[HSE06] BeMgGeSiAs₄ (#82): heat of formation = -0.28 eV atom⁻¹
[TPSS] ZrHfGeS6 (P3m1) (remark: doubtful: it includes the strain energy of another functional's geometry): heat of formation = -1.12 eV atom⁻¹